First-principles data

ordered In0.625Al0.125Ga0.25N (Cm) by HISS -> formation energy referenced to the Cm phases of In5Al3N8 and In5Ga3N8 1.392 meV/atom